Relaxed structures from a DFT study of interstitial H in amorphous In-Al oxide (In:Al = 2:1)

They can include metastable forms and reference structures, such as a clean host or a free molecule. Learned potentials proposed many of the starting structures, and made any amorphous part.

A periodic cell (Al20HIn40O90, charge +1), relaxed in r2SCAN:
151
Lattice="12.4821 0 0 0 12.4821 0 0 0 12.4821" pbc="T T T"
Al 12.43 0.952 0.054
O 4.959 6.796 0.213
In 10.25 11.477 0.272
In 0.677 4.13 0.55
O 3.139 8.535 0.494
O 8.132 11.571 0.494
O 7.483 5.634 0.585
O 0.52 9.037 0.57
In 4.684 11.659 0.573
O 5.129 3.959 0.734
O 5.67 9.734 0.662
O 10.352 7.422 0.918
In 1.64 10.729 0.891
O 7.487 2.196 0.95
Al 5.759 2.363 1.027
O 12.059 2.37 1.007
O 2.382 3.041 1.118
Al 11.319 8.906 1.076
O 12.42 11.979 1.074
In 8.265 7.436 1.229
O 9.878 0.899 1.266
In 8.701 4.105 1.315
O 12.326 5.364 1.905
O 3.298 11.15 2.019
In 7.976 0.419 2.146
In 3.502 7.226 2.104
O 10.7 10.328 2.11
Al 11.016 1.957 2.353
Al 11.054 6.493 2.363
O 4.989 1.899 2.528
In 3.802 3.661 2.546
O 9.438 5.667 2.585
O 8.04 8.953 2.558
O 6.021 11.847 2.553
O 2.703 5.43 2.731
O 11.95 8.045 2.687
O 9.587 2.923 2.797
O 5.413 7.545 2.898
In 6.115 9.616 2.96
Al 11.808 11.417 3.125
O 0.884 10.515 3.223
O 11.588 0.65 3.397
O 5.77 4.538 3.487
Al 0.758 8.777 3.588
In 0.85 4.9 3.728
O 2.49 8.372 3.692
Al 5.488 0.599 3.777
O 12.024 3.213 3.762
O 8.68 11.918 3.795
In 9.346 9.937 3.868
O 7.037 1.716 3.962
Al 5.747 6.237 4.017
In 2.999 10.867 4.004
O 11.438 5.987 4.224
O 3.797 0.302 4.284
In 10.043 4.344 4.262
O 2.971 3.03 4.492
Al 6.695 3.373 4.478
O 4.81 9.865 4.694
O 11.086 10.813 4.749
O 7.191 6.464 4.93
O 9.784 8.087 4.98
O 7.444 9.348 5.049
Al 2.898 1.434 5.229
In 12.079 1.701 5.165
O 8.212 3.947 5.214
O 4.42 6.348 5.184
O 0.151 8.447 5.233
In 8.325 0.599 5.448
Al 11.287 7.313 5.358
O 6.119 0.026 5.543
Al 8.137 7.804 5.494
O 1.33 0.691 5.561
O 1.66 5.306 5.555
In 3.726 8.255 5.667
In 3.681 4.515 5.816
O 2.313 10.309 5.945
O 5.684 3.451 5.976
O 10.438 1.073 6.245
O 10.892 3.804 6.237
In 6.447 10.599 6.335
Al 0.991 9.274 6.519
H 11.186 4.673 6.575
In 7.24 5.128 6.733
In 10.711 11.397 6.715
O 8.554 11.358 6.79
O 3.592 1.21 6.872
O 11.442 6.532 6.937
In 5.758 1.561 7.156
O 7.9 1.638 7.217
O 8.225 7.228 7.152
O 1.904 7.901 7.183
In 2.007 11.966 7.333
In 1.058 5.965 7.355
O 0.096 10.426 7.484
In 9.583 2.761 7.594
O 4.557 8.55 7.574
O 3.108 4.191 7.738
O 5.783 5.904 7.979
O 8.555 4.505 8.239
O 6.715 9.822 8.272
O 1.198 1.085 8.437
In 9.91 6.733 8.392
In 6.521 7.767 8.536
O 6.039 12.345 8.507
In 2.947 2.29 8.643
O 10.475 11.903 8.734
O 5.229 2.633 8.934
In 8.261 11.941 8.871
O 0.537 5.02 9.027
In 3.095 8.17 9.031
O 2.986 10.993 8.98
O 10.992 2.668 9.133
O 10.573 8.61 9.113
In 4.65 4.742 9.29
In 5.043 10.615 9.373
In 11.905 0.76 9.509
O 3.006 6.174 9.636
In 12.124 9.831 9.619
Al 11.643 4.172 9.846
O 8.174 7.087 9.807
O 10.425 5.427 9.945
O 1.26 8.519 9.995
O 3.532 0.857 10.143
O 7.906 1.151 10.24
O 0.547 11.519 10.199
In 5.776 1.055 10.313
O 3.014 3.655 10.402
Al 1.777 4.968 10.36
In 8.312 4.983 10.354
O 4.767 8.707 10.411
O 8.283 10.615 10.468
Al 2.255 12.042 10.46
In 9.223 8.774 10.687
O 6.215 4.884 10.754
O 0.344 3.719 11.046
O 5.84 11.446 11.2
O 10.996 0.675 11.434
O 1.383 0.955 11.561
In 9.097 1.669 11.813
O 9.243 3.724 11.811
O 2.965 11.185 11.832
In 3.042 2.165 11.87
In 1.542 7.75 11.864
O 10.778 9.67 11.884
O 1.6 5.763 11.954
Al 7.211 10.442 11.956
O 7.749 8.705 12.133
Al 4.777 8.464 12.195
O 4.982 1.285 12.354
Al 5.852 5.35 12.419

A periodic cell (Al20HIn40O90, charge +1), relaxed in HSE06:
151
Lattice="12.4821 0 0 0 12.4821 0 0 0 12.4821" pbc="T T T"
Al 12.418 0.975 0.019
O 4.966 6.796 0.218
In 10.281 11.492 0.3
In 0.68 4.14 0.527
O 3.13 8.506 0.514
O 0.501 9.057 0.546
O 8.153 11.565 0.483
In 4.651 11.647 0.569
O 5.145 3.958 0.747
O 7.471 5.656 0.662
O 5.635 9.729 0.686
In 1.602 10.758 0.866
O 7.486 2.186 0.969
Al 5.76 2.359 1.044
O 12.062 2.378 0.996
O 10.339 7.423 0.951
O 12.401 11.989 1.003
O 2.386 3.059 1.103
Al 11.309 8.909 1.092
In 8.26 7.473 1.204
O 9.872 0.898 1.258
In 8.705 4.117 1.32
O 12.345 5.356 1.903
O 3.25 11.171 2.006
In 7.964 0.398 2.132
In 3.497 7.208 2.114
O 10.702 10.326 2.148
Al 11.019 1.94 2.333
Al 11.067 6.479 2.364
O 4.989 1.904 2.545
In 3.799 3.657 2.547
O 9.474 5.634 2.595
O 8.002 8.948 2.566
O 6.014 11.843 2.555
O 2.701 5.421 2.743
O 11.975 8.031 2.673
O 9.606 2.918 2.777
O 5.384 7.528 2.924
In 6.079 9.601 2.936
O 0.866 10.519 3.24
Al 11.776 11.385 3.2
O 11.608 0.631 3.375
O 5.751 4.526 3.506
Al 0.763 8.779 3.581
In 0.849 4.899 3.732
O 2.485 8.366 3.699
Al 5.492 0.594 3.782
O 12.035 3.207 3.771
O 8.677 11.928 3.789
In 9.304 9.941 3.868
O 7.034 1.705 3.974
Al 5.725 6.219 4.035
In 3.002 10.865 3.99
In 10.048 4.329 4.245
O 11.456 5.986 4.223
O 3.801 0.289 4.295
O 3.008 3.024 4.503
Al 6.683 3.362 4.481
O 4.795 9.851 4.666
O 11.042 10.811 4.786
O 9.764 8.077 4.928
O 7.155 6.462 4.962
In 12.095 1.681 5.129
O 7.449 9.344 5.069
Al 2.925 1.437 5.241
O 8.204 3.953 5.182
O 4.39 6.324 5.19
O 0.14 8.46 5.221
Al 11.271 7.332 5.32
In 8.322 0.603 5.442
Al 8.132 7.792 5.484
O 6.124 0.021 5.561
O 1.346 0.732 5.596
O 1.637 5.244 5.582
In 3.733 8.243 5.647
In 3.675 4.499 5.838
O 2.303 10.333 5.936
O 5.702 3.431 5.994
O 10.445 1.091 6.197
O 10.848 3.85 6.227
In 6.484 10.612 6.34
Al 0.987 9.291 6.501
H 11.111 4.723 6.561
In 7.25 5.094 6.726
In 10.696 11.426 6.73
O 8.55 11.371 6.806
O 3.617 1.193 6.882
O 11.406 6.576 6.913
O 8.256 7.226 7.142
In 5.785 1.56 7.182
O 7.929 1.618 7.225
O 1.87 7.912 7.181
In 0.977 6.012 7.305
In 2.071 11.979 7.32
O 0.072 10.416 7.475
In 9.608 2.754 7.584
O 4.535 8.451 7.552
O 3.187 4.14 7.759
O 5.841 5.874 8.01
O 8.521 4.443 8.238
O 6.634 9.794 8.245
In 9.922 6.788 8.402
O 1.268 1.015 8.515
In 6.543 7.749 8.493
O 6.056 12.345 8.537
In 2.984 2.274 8.664
O 10.452 12.008 8.701
In 8.268 12.01 8.877
O 5.263 2.613 8.963
O 0.575 5.051 8.996
In 3.123 8.098 9.024
O 3.002 11.022 8.973
O 11.057 2.677 9.076
O 10.613 8.625 9.161
In 4.687 4.718 9.306
In 5.037 10.617 9.401
In 11.924 0.763 9.515
In 12.22 9.791 9.571
O 3.069 6.138 9.661
Al 11.678 4.188 9.794
O 8.203 7.108 9.794
O 10.429 5.41 9.876
O 1.311 8.486 9.999
O 3.557 0.862 10.169
O 0.525 11.498 10.222
In 5.778 1.048 10.342
O 7.895 1.156 10.283
Al 1.804 4.971 10.345
In 8.317 4.977 10.309
O 3.021 3.639 10.41
O 4.724 8.728 10.428
O 8.243 10.621 10.418
Al 2.238 12.071 10.431
In 9.22 8.82 10.684
O 6.245 4.897 10.777
O 0.345 3.753 11.023
O 5.827 11.442 11.223
O 10.978 0.712 11.417
O 1.363 0.992 11.517
In 9.095 1.691 11.829
O 9.202 3.744 11.81
O 2.931 11.222 11.828
In 3.042 2.16 11.875
O 1.592 5.774 11.933
In 1.539 7.753 11.883
O 10.713 9.667 11.95
Al 7.219 10.463 11.938
O 7.73 8.726 12.113
Al 4.762 8.458 12.203
O 4.975 1.279 12.378
Al 5.869 5.355 12.441

A periodic cell (Al20HIn40O90, charge -1), relaxed in r2SCAN:
151
Lattice="12.4821 0 0 0 12.4821 0 0 0 12.4821" pbc="T T T"
O 4.976 6.791 0.163
In 10.32 11.526 0.253
O 3.163 8.548 0.387
O 8.177 11.52 0.442
In 0.698 4.156 0.518
In 4.641 11.671 0.469
O 7.479 5.604 0.599
O 0.552 9.042 0.629
O 5.66 9.744 0.597
O 5.131 3.96 0.689
In 1.594 10.825 0.674
O 7.506 2.209 0.928
O 12.075 2.383 0.917
O 10.372 7.44 0.882
O 12.406 12.031 0.886
Al 5.778 2.376 1.008
O 2.404 3.085 1.084
Al 11.323 8.933 1.086
O 9.906 0.923 1.236
In 8.741 4.109 1.313
In 8.289 7.375 1.297
O 12.328 5.386 1.865
O 3.206 11.212 1.894
In 3.479 7.258 2.023
In 7.985 0.398 2.052
O 10.724 10.369 2.13
Al 11.05 6.491 2.341
Al 11.144 1.984 2.36
O 4.94 1.922 2.468
In 3.809 3.706 2.518
O 5.966 11.887 2.458
O 9.418 5.724 2.563
O 8 8.94 2.558
O 9.705 2.987 2.734
O 2.692 5.467 2.683
O 11.91 8.058 2.692
O 5.376 7.583 2.849
In 6.095 9.663 2.904
O 0.848 10.555 3.249
Al 11.766 11.405 3.257
O 11.643 0.641 3.418
O 5.732 4.595 3.451
Al 0.758 8.803 3.527
O 2.482 8.406 3.597
Al 5.475 0.648 3.706
O 12.155 3.136 3.662
In 0.853 4.87 3.688
O 8.493 11.843 3.724
In 9.296 9.951 3.836
O 6.985 1.8 3.884
In 2.96 10.903 3.896
Al 5.694 6.292 3.988
O 3.788 0.316 4.237
O 11.442 5.977 4.197
In 10.13 4.268 4.333
Al 6.692 3.45 4.437
O 3.037 3.069 4.471
O 4.779 9.924 4.597
O 10.986 10.83 4.798
O 7.113 6.541 4.925
O 9.734 8.093 4.899
H 9.852 1.581 4.988
O 8.196 4.075 5.128
O 4.362 6.4 5.144
O 7.419 9.396 5.054
Al 2.926 1.472 5.202
O 0.143 8.468 5.169
In 8.342 0.699 5.33
In 11.977 1.751 5.301
Al 11.252 7.355 5.271
O 6.14 0.111 5.486
O 1.65 5.283 5.523
Al 8.098 7.847 5.476
O 1.358 0.769 5.584
In 3.719 8.327 5.62
In 3.678 4.56 5.819
O 2.31 10.272 5.87
O 5.717 3.537 5.96
O 11.023 3.568 6.121
In 6.485 10.714 6.3
Al 0.989 9.242 6.486
In 7.246 5.174 6.704
O 3.675 1.27 6.822
In 10.716 11.33 6.803
O 8.574 11.482 6.764
O 11.389 6.729 6.899
O 11.236 0.865 7.078
In 5.852 1.632 7.129
O 8.205 7.298 7.136
O 1.874 7.855 7.136
O 7.988 1.747 7.158
In 0.849 5.959 7.229
In 1.997 11.973 7.232
In 9.704 2.831 7.527
O 4.531 8.576 7.537
O 0.128 10.396 7.466
O 3.168 4.185 7.742
O 5.799 5.949 7.967
O 8.632 4.598 8.175
O 6.69 9.878 8.205
In 9.88 6.716 8.357
In 6.502 7.826 8.542
O 6.082 12.378 8.457
In 3.055 2.287 8.62
O 1.416 0.913 8.688
O 5.33 2.679 8.917
O 2.994 11.038 8.874
O 10.438 11.503 8.915
In 8.253 11.809 8.904
O 0.555 5.074 8.993
In 3.062 8.164 8.97
In 11.803 0.706 9.245
O 10.969 2.714 9.199
O 10.604 8.494 9.219
In 4.68 4.776 9.274
In 5.012 10.664 9.338
In 12.04 9.889 9.615
O 3.063 6.208 9.67
Al 11.668 4.212 9.834
O 8.142 7.083 9.795
O 10.444 5.462 9.954
O 1.257 8.588 9.961
O 3.655 0.896 10.125
O 7.963 1.07 10.235
O 0.493 11.552 10.229
In 5.842 1.069 10.286
Al 1.809 5.003 10.326
In 8.335 4.994 10.317
O 4.83 8.704 10.333
Al 2.201 12.194 10.289
O 3.056 3.689 10.38
O 8.178 10.431 10.435
O 6.249 4.877 10.734
In 9.248 8.682 10.768
O 0.394 3.773 11.009
O 5.86 11.451 11.16
O 11.002 0.725 11.297
O 1.464 1.026 11.519
O 2.958 11.238 11.656
In 9.171 1.71 11.755
O 9.246 3.756 11.79
In 1.516 7.794 11.812
In 3.114 2.209 11.851
O 1.61 5.807 11.928
O 10.791 9.686 11.911
Al 7.201 10.379 11.958
Al 4.802 8.448 12.118
O 7.755 8.634 12.197
O 5.034 1.298 12.324
Al 12.441 1.014 12.367
Al 5.874 5.346 12.392

A periodic cell (Al20HIn40O90, charge -1), relaxed in HSE06:
151
Lattice="12.4821 0 0 0 12.4821 0 0 0 12.4821" pbc="T T T"
O 4.983 6.785 0.149
In 10.331 11.534 0.27
O 3.152 8.509 0.408
O 8.187 11.507 0.441
In 0.698 4.164 0.499
In 4.624 11.665 0.47
O 7.474 5.618 0.646
O 0.542 9.066 0.608
O 5.639 9.736 0.601
O 5.152 3.96 0.703
In 1.575 10.847 0.657
O 7.506 2.198 0.949
O 12.084 2.388 0.912
O 10.37 7.447 0.897
O 12.399 12.043 0.859
Al 5.78 2.37 1.017
O 2.413 3.113 1.059
Al 11.32 8.942 1.094
O 9.903 0.924 1.226
In 8.741 4.116 1.31
In 8.298 7.391 1.292
O 12.34 5.382 1.862
O 3.175 11.227 1.883
In 7.98 0.38 2.036
In 3.459 7.241 2.045
O 10.721 10.371 2.152
Al 11.06 6.487 2.335
Al 11.162 1.982 2.36
O 4.936 1.916 2.47
In 3.808 3.695 2.516
O 5.965 11.883 2.452
O 9.439 5.711 2.556
O 7.961 8.92 2.583
O 9.729 2.995 2.712
O 2.687 5.448 2.694
O 11.923 8.053 2.681
O 5.349 7.555 2.853
In 6.057 9.642 2.875
O 0.834 10.559 3.278
Al 11.746 11.394 3.297
O 11.643 0.634 3.424
O 5.711 4.586 3.474
Al 0.749 8.806 3.533
O 2.455 8.381 3.601
Al 5.481 0.641 3.705
O 12.179 3.123 3.657
In 0.847 4.869 3.689
O 8.491 11.858 3.72
In 9.262 9.956 3.834
O 6.966 1.802 3.906
In 2.951 10.909 3.884
Al 5.668 6.279 4.003
O 3.801 0.302 4.247
O 11.444 5.976 4.195
In 10.121 4.268 4.311
O 3.08 3.058 4.482
Al 6.679 3.45 4.453
O 4.738 9.892 4.525
O 10.946 10.824 4.816
O 9.712 8.086 4.869
H 9.85 1.577 4.982
O 7.074 6.551 4.953
O 8.189 4.097 5.103
O 4.33 6.389 5.15
O 7.421 9.409 5.088
Al 2.957 1.468 5.213
O 0.123 8.474 5.17
In 8.34 0.718 5.32
In 12.003 1.757 5.294
Al 11.231 7.362 5.252
O 6.154 0.101 5.508
O 1.62 5.219 5.545
Al 8.086 7.848 5.473
O 1.385 0.785 5.593
In 3.724 8.331 5.603
In 3.667 4.551 5.829
O 2.309 10.278 5.869
O 5.734 3.538 5.987
O 11.003 3.552 6.083
In 6.568 10.748 6.349
Al 0.988 9.247 6.475
In 7.246 5.164 6.7
O 3.7 1.257 6.833
In 10.721 11.354 6.807
O 8.586 11.514 6.802
O 11.357 6.738 6.883
O 11.276 0.864 7.059
O 8.217 7.303 7.132
O 1.84 7.851 7.136
In 5.873 1.632 7.151
O 8.003 1.761 7.152
In 0.806 5.98 7.202
In 2.032 11.985 7.228
In 9.709 2.85 7.512
O 4.504 8.505 7.522
O 0.118 10.389 7.455
O 3.227 4.152 7.749
O 5.838 5.927 8.002
O 8.623 4.59 8.165
O 6.63 9.849 8.206
In 9.882 6.752 8.365
In 6.511 7.81 8.518
O 6.117 12.373 8.483
In 3.076 2.276 8.627
O 1.433 0.913 8.681
O 5.351 2.659 8.941
O 3.019 11.07 8.865
O 10.448 11.533 8.911
In 8.285 11.86 8.941
O 0.57 5.074 8.962
In 3.067 8.116 8.959
In 11.822 0.716 9.234
O 10.991 2.72 9.16
In 4.698 4.758 9.287
O 10.628 8.506 9.251
In 5.013 10.661 9.363
In 12.085 9.887 9.574
O 3.083 6.181 9.666
Al 11.681 4.218 9.801
O 8.162 7.1 9.789
O 10.446 5.452 9.914
O 1.287 8.59 9.962
O 3.661 0.901 10.136
O 0.498 11.555 10.207
In 5.845 1.061 10.304
O 7.963 1.074 10.276
Al 1.814 5 10.31
In 8.337 4.999 10.287
O 4.79 8.716 10.344
Al 2.206 12.201 10.278
O 3.055 3.679 10.38
O 8.152 10.437 10.416
O 6.27 4.879 10.746
In 9.248 8.718 10.766
O 0.388 3.785 10.993
O 5.851 11.45 11.179
O 11.002 0.749 11.283
O 1.463 1.031 11.511
O 2.946 11.245 11.657
In 9.187 1.728 11.767
In 3.111 2.206 11.847
O 9.211 3.768 11.785
In 1.509 7.804 11.815
O 1.576 5.823 11.895
O 10.759 9.696 11.944
Al 7.199 10.382 11.957
Al 4.782 8.436 12.121
O 7.766 8.648 12.199
O 5.027 1.297 12.331
Al 12.437 1.027 12.35
Al 5.89 5.347 12.404

A periodic cell (Al20HIn40O90, charge +1), relaxed in r2SCAN:
151
Lattice="12.4821 0 0 0 12.4821 0 0 0 12.4821" pbc="T T T"
O 5.024 6.811 0.206
In 10.299 11.514 0.284
In 0.703 4.157 0.547
O 3.175 8.534 0.477
O 8.155 11.626 0.454
O 7.528 5.624 0.584
O 0.527 9.048 0.584
In 4.681 11.667 0.587
O 5.67 9.749 0.663
O 5.146 3.971 0.753
O 10.346 7.434 0.921
In 1.605 10.778 0.887
O 12.41 12.027 0.933
O 7.5 2.209 0.974
Al 5.771 2.372 1.035
O 12.056 2.415 0.957
O 2.392 3.036 1.12
Al 11.314 8.924 1.079
In 8.259 7.455 1.182
O 9.906 0.924 1.259
In 8.768 4.107 1.335
O 12.392 5.45 1.873
O 3.275 11.165 2.015
In 3.532 7.225 2.08
O 10.719 10.364 2.117
In 8.001 0.429 2.154
Al 11.087 1.985 2.361
Al 11.07 6.505 2.362
O 5.006 1.892 2.531
O 8.027 8.963 2.511
In 3.825 3.651 2.557
O 9.494 5.638 2.616
O 6.023 11.853 2.551
O 2.755 5.43 2.72
O 11.919 8.08 2.693
O 9.622 2.91 2.831
O 5.431 7.529 2.902
In 6.106 9.616 2.954
O 0.866 10.541 3.216
Al 11.768 11.406 3.241
O 11.604 0.648 3.407
O 5.852 4.508 3.494
O 12.123 3.198 3.616
Al 0.761 8.792 3.562
In 0.89 4.905 3.696
O 2.486 8.364 3.663
Al 5.49 0.6 3.783
In 9.325 9.911 3.831
O 8.669 11.88 3.774
O 7.056 1.705 3.997
Al 5.772 6.208 4.003
In 2.988 10.886 4.002
O 11.496 6.009 4.225
O 3.788 0.317 4.284
In 10.169 4.321 4.306
O 3.011 3.049 4.502
Al 6.768 3.369 4.52
O 4.779 9.857 4.677
O 11.048 10.755 4.78
O 7.218 6.426 4.922
O 9.743 8.079 4.925
O 7.395 9.332 5.007
Al 2.876 1.45 5.219
In 12.022 1.789 5.194
O 4.452 6.325 5.178
O 0.156 8.472 5.204
O 8.303 3.907 5.322
Al 11.267 7.364 5.311
O 6.101 0 5.544
In 8.313 0.513 5.459
O 1.69 5.322 5.53
Al 8.109 7.808 5.478
O 1.296 0.739 5.554
In 3.697 8.222 5.626
In 3.688 4.522 5.85
O 2.286 10.328 5.934
O 5.734 3.475 6.005
O 11.098 3.57 6.118
O 10.38 0.947 6.195
In 6.396 10.557 6.328
Al 0.981 9.275 6.514
In 7.205 5.183 6.746
In 10.679 11.355 6.737
O 8.517 11.289 6.805
O 3.577 1.214 6.866
O 11.384 6.715 6.934
In 5.752 1.554 7.153
O 7.898 1.58 7.249
In 9.487 2.893 7.236
In 0.865 5.979 7.229
O 8.17 7.284 7.151
O 1.868 7.88 7.165
In 1.988 11.993 7.297
O 4.527 8.534 7.524
O 0.081 10.418 7.492
O 3.129 4.172 7.763
O 5.77 5.923 8.015
H 11.838 2.891 8.087
O 8.588 4.55 8.209
O 6.649 9.829 8.272
O 1.145 1.122 8.396
In 9.857 6.76 8.367
O 6.016 12.36 8.515
In 2.95 2.284 8.648
In 6.481 7.791 8.582
O 10.449 11.92 8.741
O 11.227 2.829 8.847
In 8.24 12.006 8.848
O 5.237 2.63 8.933
O 0.583 5.143 9.027
In 3.1 8.104 8.986
O 2.963 11.037 8.959
O 10.564 8.619 9.117
In 4.68 4.715 9.31
In 5.01 10.641 9.379
In 11.928 0.672 9.508
In 12.16 9.775 9.608
O 3.117 6.172 9.715
O 8.162 7.097 9.811
Al 11.699 4.338 9.856
O 10.413 5.481 9.95
O 1.297 8.492 9.995
O 3.534 0.861 10.139
O 7.884 1.179 10.249
O 0.554 11.475 10.211
In 5.769 1.067 10.32
O 3.012 3.646 10.407
Al 1.843 5.013 10.35
In 8.323 4.988 10.362
O 4.786 8.708 10.382
O 8.255 10.645 10.427
Al 2.256 12.046 10.447
In 9.214 8.819 10.668
O 6.246 4.848 10.772
O 0.337 3.773 11.033
O 5.822 11.463 11.206
O 10.972 0.785 11.36
O 1.35 1.013 11.453
O 9.264 3.717 11.801
O 2.954 11.228 11.842
In 9.037 1.658 11.851
In 3.041 2.16 11.871
In 1.563 7.766 11.883
O 10.766 9.687 11.897
Al 7.219 10.486 11.934
O 1.639 5.776 11.955
O 7.734 8.739 12.104
Al 4.811 8.469 12.174
O 4.985 1.302 12.359
Al 5.888 5.346 12.43
Al 12.414 1.025 12.457

A periodic cell (Al20HIn40O90, charge +1), relaxed in HSE06:
151
Lattice="12.4821 0 0 0 12.4821 0 0 0 12.4821" pbc="T T T"
O 5.025 6.812 0.211
In 10.306 11.52 0.315
In 0.694 4.165 0.522
O 3.154 8.496 0.499
O 0.501 9.073 0.547
O 8.162 11.615 0.454
In 4.656 11.653 0.592
O 7.513 5.654 0.667
O 5.623 9.736 0.699
O 5.164 3.972 0.765
O 12.056 2.42 0.949
In 1.576 10.797 0.872
O 12.394 12.034 0.902
O 7.498 2.197 0.986
Al 5.771 2.367 1.046
O 10.325 7.433 0.963
O 2.394 3.066 1.098
In 8.245 7.507 1.142
Al 11.301 8.924 1.094
O 9.899 0.923 1.247
In 8.763 4.122 1.35
O 12.408 5.443 1.872
O 3.229 11.193 2.009
In 7.988 0.416 2.139
In 3.531 7.209 2.096
O 10.718 10.361 2.149
Al 11.089 1.975 2.35
Al 11.082 6.491 2.369
O 5.001 1.897 2.54
O 7.994 8.961 2.518
In 3.823 3.646 2.551
O 9.539 5.593 2.639
O 6.01 11.854 2.551
O 2.758 5.421 2.736
O 11.951 8.065 2.676
O 9.629 2.899 2.818
O 5.407 7.513 2.931
In 6.076 9.604 2.936
O 0.855 10.541 3.23
Al 11.752 11.389 3.28
O 11.616 0.636 3.394
O 5.848 4.496 3.515
O 12.129 3.193 3.612
Al 0.767 8.794 3.559
In 0.89 4.904 3.698
O 2.484 8.357 3.676
Al 5.488 0.599 3.786
In 9.296 9.914 3.828
O 8.649 11.881 3.764
O 7.046 1.698 4.011
Al 5.759 6.189 4.021
In 2.993 10.888 3.992
O 11.517 6.008 4.232
O 3.789 0.311 4.296
In 10.181 4.303 4.291
O 3.045 3.044 4.506
Al 6.764 3.359 4.534
O 4.769 9.846 4.654
O 11.012 10.752 4.8
O 9.734 8.067 4.884
O 7.195 6.418 4.953
O 7.403 9.323 5.026
Al 2.891 1.456 5.229
In 12.021 1.787 5.172
O 4.433 6.302 5.187
O 0.149 8.485 5.194
O 8.309 3.899 5.315
Al 11.261 7.377 5.288
In 8.305 0.514 5.447
Al 8.114 7.793 5.471
O 1.301 0.788 5.584
O 1.667 5.263 5.556
In 3.714 8.212 5.608
O 6.103 12.477 5.562
In 3.68 4.507 5.862
O 2.279 10.363 5.927
O 5.754 3.463 6.028
O 10.363 0.951 6.137
O 11.088 3.553 6.101
In 6.439 10.569 6.33
Al 0.985 9.295 6.491
In 7.212 5.157 6.747
In 10.666 11.385 6.735
O 8.512 11.304 6.82
O 3.595 1.208 6.874
O 11.371 6.748 6.921
O 8.203 7.28 7.145
In 5.767 1.552 7.178
In 9.486 2.887 7.214
In 0.837 6.02 7.201
O 1.849 7.898 7.159
O 7.913 1.563 7.256
In 2.035 12.012 7.292
O 4.515 8.444 7.507
O 0.064 10.413 7.474
O 3.198 4.136 7.775
H 11.837 2.905 8.036
O 5.827 5.9 8.056
O 8.562 4.499 8.205
O 6.581 9.806 8.25
O 1.195 1.082 8.446
In 9.88 6.809 8.376
In 6.509 7.778 8.545
O 6.029 12.363 8.547
In 2.975 2.274 8.664
O 10.438 12.017 8.7
O 11.254 2.83 8.81
In 8.253 12.081 8.847
O 5.259 2.614 8.962
O 0.609 5.149 8.989
In 3.125 8.053 8.98
O 2.979 11.061 8.955
O 10.607 8.634 9.16
In 4.707 4.697 9.328
In 5.007 10.642 9.402
In 11.946 0.674 9.513
In 12.251 9.747 9.544
O 3.149 6.14 9.714
Al 11.723 4.342 9.806
O 8.195 7.119 9.799
O 10.419 5.462 9.89
O 1.34 8.468 9.993
O 3.543 0.865 10.161
O 0.545 11.46 10.213
In 5.769 1.062 10.347
O 7.875 1.187 10.292
Al 1.853 5.008 10.333
In 8.33 4.985 10.318
O 3.014 3.634 10.412
O 4.742 8.728 10.4
O 8.237 10.67 10.383
Al 2.249 12.057 10.436
In 9.213 8.871 10.656
O 6.274 4.869 10.794
O 0.331 3.785 11.008
O 5.809 11.456 11.228
O 10.968 0.811 11.345
O 1.343 1.017 11.447
O 9.22 3.748 11.813
O 2.932 11.237 11.843
In 9.052 1.691 11.86
In 3.034 2.155 11.874
O 1.606 5.788 11.921
In 1.549 7.769 11.893
Al 7.231 10.515 11.904
O 10.689 9.683 11.965
O 7.706 8.769 12.069
Al 4.786 8.466 12.184
Al 12.402 1.036 12.441
O 4.974 1.297 12.376
Al 5.906 5.354 12.453
